wurtzite AlN with 6.25% Ca on the cation sublattice compensated by V_N on 2.08% of N sites, cell and ions relaxed to zero stress, single Al₄₅Ca₃N₄₇ SQS cell by r2SCAN meta-GGA => static permittivity perpendicular to c (at fixed strain) 8.34, static permittivity along c (at fixed strain) 10.84
wurtzite AlN co-doped with Zn (16.7% of cation sites) and Hf (16.7% of cation sites), (0001) film, ε_xx = ε_yy = +1%, single SQS cell (Al₃₂Zn₈Hf₈N₄₈) by r2SCAN meta-GGA (remark: not checked against measurements) => static permittivity perpendicular to c (at fixed strain) 9.68, static permittivity along c (at fixed strain) 13.50